Simulation summary

Crystal  Symmetry  Case  Method  Remark  Result
Ag4Au4Pd  I4/mmm  -  DFT (PBEsol)  -  average DOS within approximately ±0.2 eV of the Fermi level 0.253 states/eV per atom; modulus of rigidity (Hill average) 42.32 GPa; Young's modulus (Voigt–Reuss–Hill average) 116.2 GPa; elastic stiffness constant C11 211.1 GPa; elastic stiffness constant C12 103.0 GPa; elastic stiffness constant C13 138.5 GPa
PtZr2Si2  P4/mbm  (100) slab, 9.5 Å slab  v2-sregTM  -  average DOS within approximately ±0.2 eV of the Fermi level 0.533 states/eV per atom
WSb2S  C2/m  -  r2SCAN meta-GGA  -  average DOS within approximately ±0.2 eV of the Fermi level 0.147 states/eV per atom
Pt2FeTi  I4/mmm  -  HSE12s  -  average DOS within approximately ±0.2 eV of the Fermi level 0.296 states/eV per atom; spin polarization near the Fermi level -9.64 %; largest single-site spin moment (m_max) 3.584 Bohr magnetons
TiRuIrAl  -  (110) film, about 11 Å thick, with Ga for the outermost Al  r2SCAN meta-GGA  -  average DOS within approximately ±0.2 eV of the Fermi level 0.450 states/eV per atom
Mn2Ni4Zn3  C2/m  -  DFT (PBEsol)  -  average DOS within approximately ±0.2 eV of the Fermi level 0.520 states/eV per atom; spin polarization near the Fermi level 7.61 %; largest single-site spin moment (m_max) 3.131 Bohr magnetons
Al2IrSc  -  (001) thin film, with a thickness of about 14 Å, orientation given in the ordered crystal's own axes  rev-vdW-DF2  -  average DOS within approximately ±0.2 eV of the Fermi level 0.548 states/eV per atom
CuPt5  Cmmm  (010) slab, 5.8 Å slab  DFT (PBEsol)  -  average DOS within approximately ±0.2 eV of the Fermi level 1.337 states/eV per atom
Mg2B  P-3m1  (11-20) slab, 6.3 Å slab  HSE06 hybrid DFT  -  average DOS within approximately ±0.2 eV of the Fermi level 0.289 states/eV per atom
RuY6Sb2  P-62m  (10-10) slab, 14.1 Å slab  HSE12s  -  average DOS within approximately ±0.2 eV of the Fermi level 0.732 states/eV per atom
Zr3Ir2NiZnAl2  Amm2  -  HSE06 hybrid DFT  -  average DOS within approximately ±0.2 eV of the Fermi level 0.448 states/eV per atom
Mo2WNb3  Cm  (010) slab, 8.0 Å slab  BEEF-vdW  -  average DOS within approximately ±0.2 eV of the Fermi level 1.048 states/eV per atom
CuAgScY  P4mm  (110) slab, 4.8 Å slab  r2SCAN meta-GGA  -  average DOS within approximately ±0.2 eV of the Fermi level 1.010 states/eV per atom
Ga6ZnCa2  C2/m  (110) slab, 15.1 Å slab  WC  -  average DOS within approximately ±0.2 eV of the Fermi level 0.357 states/eV per atom
AuCu3-type Sn3Y  Pm-3m  (111) slab, 8.0 Å slab  DFT (PBEsol)  doubtful  average DOS within approximately ±0.2 eV of the Fermi level 0.362 states/eV per atom
ScZrIn  P63/mmc  (10-10) surface, 4.3 Å film  rev-vdW-DF2  doubtful: the cells may differ in a second way, such as a distortion that only some of them made, so their differences needn't come from the stated change  average DOS within approximately ±0.2 eV of the Fermi level 1.755 states/eV per atom
Cu2Sb2S5  C2/m  freestanding sheet, 2-layer slab  r²SCAN+D3(BJ)-ATM+SOC  -  average DOS within approximately ±0.2 eV of the Fermi level 0.545 states/eV per atom
Ni8Co4Fe  C2/m  (110) slab, 9.5 Å slab  HISS  doubtful: the cells may be in different spin or electronic states, so their differences needn't come from the stated change  average DOS within approximately ±0.2 eV of the Fermi level 0.127 states/eV per atom; spin polarization near the Fermi level 45.30 %; largest single-site spin moment (m_max) 3.270 Bohr magnetons
CuAu3Mg4  R-3m  (11-20) slab, 11.4 Å slab  BLYP  -  average DOS within approximately ±0.2 eV of the Fermi level 0.330 states/eV per atom
GaNiPt4  Cmmm  -  LDA (VWN)  -  average DOS within approximately ±0.2 eV of the Fermi level 1.022 states/eV per atom; spin polarization near the Fermi level -3.74 %; largest single-site spin moment (m_max) 0.099 Bohr magnetons
Cu5Ge  Cmmm  (100) slab, 5.5 Å slab  r2SCAN meta-GGA  doubtful  average DOS within approximately ±0.2 eV of the Fermi level 0.443 states/eV per atom
Ca4Sb2N  -  (100) thin film, ~10 Å thick, indexed on the ordered crystal's axes, outermost Ca replaced by Sr  DFT (PBEsol)  -  average DOS within approximately ±0.2 eV of the Fermi level 0.961 states/eV per atom
Cu2PdSc2  -  (110) thin film, ~12 Å thick, indexed on the ordered crystal's axes, outermost Cu replaced by Ni  HSE12  -  average DOS within approximately ±0.2 eV of the Fermi level 0.346 states/eV per atom
Co2Fe3Mn2  -  (110) thin film, ~11 Å thick, indexed on the ordered crystal's axes, outermost Co replaced by Pd  HSE06 hybrid DFT  -  average DOS within approximately ±0.2 eV of the Fermi level 0.279 states/eV per atom; spin polarization near the Fermi level -5.69 %; largest single-site spin moment (m_max) 3.775 Bohr magnetons